Computed values

With transition-state theory on r²SCAN+rVV10, we obtain for a single Ir adatom at an Ta-substituted B-type step of Ir(111), with every second edge atom replaced by Ta (remark: this method missed its lab check on barriers; the added element's arrangement is assumed) a jump rate per path over the step edge to the lower terrace at 25 °C of 58000 s⁻¹, a jump rate per path over the step edge to the lower terrace at 100 °C of 1.9e+06 s⁻¹, a jump rate per path over the step edge to the lower terrace at 250 °C of 1e+08 s⁻¹ and a jump rate per path over the step edge to the lower terrace at 400 °C of 9e+08 s⁻¹.